Simulation summary

DFT (r2SCAN) run on Mg6SeS2Te3 (P31m) (remark: doubtful) finished: hole effective mass (harmonic mean over directions) = 0.515 m0
DFT (r2SCAN) run on ordered Sn0.5Ge0.5Se2 (P-42c) finished: hole effective mass (harmonic mean over directions) = 0.431 m0
r2SCAN+SOC run on Cd2HgSSe2 (P3m1) (remark: doubtful: the gap is so narrow that the bands may be inverted) finished: hole effective mass (harmonic mean over directions) = 0.096 m0
DFT (r2SCAN) run on SrTeF6 (C2/m) (remark: doubtful) finished: hole effective mass (harmonic mean over directions) = 1.265 m0
DFT (r2SCAN) run on Ca3SiS (Imma) finished: hole effective mass (harmonic mean over directions) = 0.775 m0, shear modulus (VRH average) = 17.82 GPa, VRH-averaged elastic modulus E = 46.70 GPa, Poisson's ratio from the Hill-averaged bulk and shear moduli = 0.310, polycrystalline P-wave velocity = 5.548 km/s, transverse elastic wave velocity in the polycrystal = 2.911 km/s
DFT (r2SCAN) run on ordered Bi2Mo0.5W0.5O6 (C2) finished: hole effective mass (harmonic mean over directions) = 3.144 m0, ΔE_mix vs. Aea2 Bi2WO6 and Aea2 Bi2MoO6 = 1.865 meV atom⁻¹
hybrid DFT (HSE06) run on LaY3O6 (Cm) (remark: doubtful) finished: hole effective mass (harmonic mean over directions) = 1.127 m0
DFT (PBEsol) run on KLi2AgI4 (Aem2) (remark: doubtful) finished: hole effective mass (harmonic mean over directions) = 2.378 m0
MN12-SX run on ZrHf2Se6 (P-31m) finished: hole effective mass (harmonic mean over directions) = 0.568 m0
BEEF-vdW run on TaMoReS6 (Cm) finished: hole effective mass (harmonic mean over directions) = 1.321 m0
WC run on Sr4HfTiO8 (Cmmm) (remark: doubtful) finished: hole effective mass (harmonic mean over directions) = 1.491 m0
MS-PBEl run on Ba2SiO2S2 (P21/m) finished: hole effective mass (harmonic mean over directions) = 1.338 m0